Computed values

amorphous-phase Nb₂O₅, reaction Nb-O + HF → Nb-F + H-O of one molecule with one Nb-O bond, at one 1.9 Å bond picked as typical, with the attacked Nb bonded to 6 O, and the leaving O to 3 Nb at angles of 106° and 131° to the bond, at the transition state / r2SCAN+rVV10 (remark: a learned potential made the glass; the attacked bond doesn't fully break) / QTAIM charge of the attacked Nb center 2.84 e / partial charge (Bader) on the leaving O -1.28 e / partial charge (Bader) on the molecule's F -0.74 e / Bader charge on the transferred H atom 0.67 e